Calculated properties

hexagonal tantalum arsenide (TaAs) in P-6m2 | DFT (r2SCAN) | volume: 17.4 Å³/atom
monoclinic Ag4Li2As2TeS7 in Pm | DFT (r2SCAN) | volume: 23.0 Å³/atom
trigonal Cd2Te3I4 in P-3m1 | r²SCAN+D4 | shear modulus: 9 GPa | Young's modulus: 24 GPa
trigonal CdYSbTe in P3m1, temperature: 900, bands: hse06, carriers: holes, doping: 19 | perturbation theory (r²SCAN) | electronic permittivity, as AMSET was given it: 11.3
triclinic Al6Au5HgMg11LiO24 in P-1 | r²SCAN with independent particles and HSE06's gap | spread of the onset of absorption between polarisations: 2.32 eV | electronic permittivity by independent particles: 5.00 | limiting solar efficiency of a film 500 nm thick: 13.5 % | absorption coefficient at 589 nm: 0.00 per μm
orthorhombic Cu3TeSe2 in Imm2 | DFT (PBEsol) | calculated band gap: 0.00 eV
trigonal TiPt2O6 in P-31m, (0001) face | DFT (r2SCAN) | ionization energy: 6.84 eV
AgGaI4 in I-4 | DFT (LDA) | volume: 35.3 Å³/atom